First-principles data

At the optB88-vdW level, LaYSbBi in R3m, No. 160 (+2% uniaxial strain along [11-20]) shows a computed band gap E_g of 0.00 eV.